KAu₃S₂ [C2/m, monoclinic], (001) plane strained biaxially by -2.25%; PBE+D3; mean electron effective mass: 0.39 electron masses
Sn₄Si₄Te₉S₃ [P1, triclinic]; rVV10; mean electron effective mass: 0.43 electron masses
ordered Sc₀.₆Ga₀.₄N [C2/m, monoclinic], (100) in-plane biaxial strain of -2.25%, no out-of-plane cell relaxation; PBEsol; mean electron effective mass: 0.35 electron masses
wurtzite BN; revPBE; mean electron effective mass: 0.42 electron masses
HfSnO₄ [Pmn2₁, orthorhombic], external pressure of 20 GPa; LDA; mean electron effective mass: 0.41 electron masses
ScInGa2O6 [R3], +0.75% biaxial strain in the (0001) plane; LDA; mean electron effective mass: 0.29 electron masses
InAl₂N₃ [Cc, monoclinic], (010) plane strained biaxially by +0.75%; PBEsol; mean electron effective mass: 0.23 electron masses
KBiTi₂O₆ [Pmm2, orthorhombic]; PBEsol; mean electron effective mass: 1.19 electron masses
Al₃As₂Sb [C222₁, orthorhombic]; PBE; mean electron effective mass: 0.11 electron masses
Zn₂SiO₄ phase II, uniaxial strain ε = +1.2% along [001]; PBEsol; mean electron effective mass: 0.33 electron masses
ZnCdIn₄Se₈ [C2, monoclinic]; r2SCAN; mean electron effective mass: 0.15 electron masses
WMoSe4, sheet; PBEsol (remark: doubtful); mean electron effective mass: 0.67 electron masses
cubic CsPbBr₃, under uniaxial strain of +1.6% in the [111] direction, other dimensions fixed; r2SCAN; mean electron effective mass: 0.23 electron masses
In₂GeSiO₇ [Cm, monoclinic], uniaxial strain ε = -1.5% along [100]; PBE+D3(BJ); mean electron effective mass: 0.30 electron masses
Sb₂WO₆ [Aea2, orthorhombic]; LDA (remark: doubtful); mean electron effective mass: 1.34 electron masses
TlGaS₂ [P-6m2, hexagonal]; r²SCAN+D3(BJ); mean electron effective mass: 0.15 electron masses